| formula | symmetry | system | method | remark | result |
|---|---|---|---|---|---|
| monoclinic GeO$_6$Pt$_2$ | No. 12 | - | rVV10 | - | highest zone-centre vibration of the computed cell 580.9 cm⁻¹ |
| monoclinic ordered Si$_{0.5}$Ge$_{0.5}$S | No. 8 | - | rVV10 | - | highest zone-centre vibration of the computed cell 516.9 cm⁻¹; energy of mixing from SiS and GeS in the Cmc21 structure 19.30 meV/atom |
| monoclinic ordered CdSiP$_{0.5}$Sb$_{0.5}$As | No. 5 | - | DFT (LDA) | - | highest zone-centre vibration of the computed cell 452.4 cm⁻¹ |
| tetragonal Se$_2$Y | No. 129 | - | PET-MAD-S 1.6 (machine-learned potential) | - | highest zone-centre vibration of the computed cell 216.3 cm⁻¹ |
| triclinic ordered CdS$_{0.25}$Te$_{0.375}$Se$_{0.375}$ | No. 1 | - | DFT-HSE06 | - | highest zone-centre vibration of the computed cell 261.3 cm⁻¹; energy of mixing from Cd4SSe3 and Cd4STe3 in the Pmn21 structure 6.132 meV/atom |
| monoclinic CZr$_2$ | No. 12 | - | PET-OMat-S (machine-learned potential) | - | highest zone-centre vibration of the computed cell 561.6 cm⁻¹ |
| monoclinic ordered GeTe$_{0.5}$SSe$_{0.5}$ | No. 8 | - | PET-OMAD-S+D3(BJ) (machine-learned potential) | doubtful: it relaxed to a cell whose proportions differ from the given one's by over 8% | highest zone-centre vibration of the computed cell 403.2 cm⁻¹ |
| monoclinic BrCl | No. 8 | - | rVV10 | - | highest zone-centre vibration of the computed cell 308.4 cm⁻¹ |
| triclinic As$_2$S$_2$Se$_2$Sr | No. 1 | - | DFT-r2SCAN | - | highest zone-centre vibration of the computed cell 387.3 cm⁻¹; energy of mixing from SrAs2S4 and SrAs2Se4 in the P1 structure -3.424 meV/atom |
| monoclinic O$_2$Sn | No. 12 | - | DFT-PBEsol | - | highest zone-centre vibration of the computed cell 729.5 cm⁻¹ |
| Ru4As6BiP | Cm | - | DFT-r2SCAN | - | highest zone-centre vibration of the computed cell 341.8 cm⁻¹; energy of mixing from Ru2As3P and Ru2As3Bi in the Pm structure 15.82 meV/atom |
| MgGa2SeS2Te | P1 | - | DFT-r2SCAN | - | highest zone-centre vibration of the computed cell 336.9 cm⁻¹; energy of mixing from MgGa2Se3Te and MgGa2S3Te in the P1 structure 1.206 meV/atom |
| orthorhombic Cu$_2$S$_2$SiTe | No. 44 | - | SevenNet-0 (machine-learned potential) | - | highest zone-centre vibration of the computed cell 485.4 cm⁻¹ |
| HfZrAu2Al2 | Amm2 | - | MACE-MPA-0 (machine-learned potential) | doubtful: it relaxed to a cell whose proportions differ from the given one's by over 8% | highest zone-centre vibration of the computed cell 330.5 cm⁻¹; energy of mixing from ZrAuAl and HfAuAl in the P-6m2 structure -4.713 meV/atom |
| Sr2AgAuO4 | C2/m | - | DFT-r2SCAN | - | highest zone-centre vibration of the computed cell 551.2 cm⁻¹; energy of mixing from SrAuO2 and SrAgO2 in the C2/m structure 26.44 meV/atom |
| monoclinic Cd$_2$CsKOSe$_2$ | No. 8 | - | DFT-HSE06 | - | highest zone-centre vibration of the computed cell 567.8 cm⁻¹; energy of mixing from Cs2Cd2OSe2 and K2Cd2OSe2 in the C2/m structure 6.586 meV/atom |
| orthorhombic CCa$_3$SeSi$_2$ | No. 65 | - | SevenNet-l3i5 (machine-learned potential) | - | highest zone-centre vibration of the computed cell 1276 cm⁻¹ |
| monoclinic ordered Mg$_{0.2}$Cd$_{0.8}$Se$_{0.6}$S$_{0.4}$ | No. 5 | - | DFT-HSE06 | - | highest zone-centre vibration of the computed cell 330.5 cm⁻¹; energy of mixing from MgCd4S5 and MgCd4Se5 in the I-4 structure 1.251 meV/atom |
| orthorhombic Al$_2$CFeMnY | No. 47 | - | DFT-HSE06 | doubtful | highest zone-centre vibration of the computed cell 584.4 cm⁻¹ |
| BaSr<sub>2</sub>NiO<sub>4</sub> | C2/c, no. 15 | - | DFT-r2SCAN | - | highest zone-centre vibration of the computed cell 632.5 cm⁻¹; largest spin moment on one atom 1.371 μB; energy of mixing from Ba3NiO4 and Sr3NiO4 in the R-3c structure 19.43 meV/atom |
| CsI2Cl | R-3m | - | DFT-r2SCAN | - | highest zone-centre vibration of the computed cell 182.9 cm⁻¹; energy of mixing from CsCl3 and CsI3 in the R-3m structure 117.0 meV/atom |
| Se2PtS6 | C2/m | - | r²SCAN+D3(BJ) | - | highest zone-centre vibration of the computed cell 344.8 cm⁻¹ |
| orthorhombic HfMgNi$_2$ | No. 71 | - | PET-OMat-S (machine-learned potential) | - | highest zone-centre vibration of the computed cell 294.1 cm⁻¹ |
| YGa2 | P63/mmc | on the lattice of CaGa2 | PET-OMAD-S (machine-learned potential) | - | highest zone-centre vibration of the computed cell 212.9 cm⁻¹ |